an O vacancy near the interface of Al2O3 on In0.5Ga0.5As(110), 2.5 Å into the amorphous Al2O3 from interface 2, the lower (110) face of In0.5Ga0.5As against Al2O3, at a site bonded to 3 Al by TASK (remark: one site in one model; one charge is only metastable; includes a wider rearrangement of the stack; not converged with the cell's size; a lower structure may be missing; the same calculation in HSE06 missed its lab check) -> (+2/+1) charge transition level above the VBM of In₀.₅Ga₀.₅As 0.89 eV
single arsenic vacancy near the interface of fully strained In₀.₅Ga₀.₅As on (001)-oriented InP, z = 6.6 Å into In₀.₅Ga₀.₅As, with z = 0 at interface 1, site surrounded by 2 Ga and 2 In nearest neighbours by TASK (remark: one site in one model; a metastable level in HSE06; not converged with the cell's size; the same calculation in HSE06 missed its lab check) -> (0/-1) charge transition level above the VBM of In₀.₅Ga₀.₅As 0.68 eV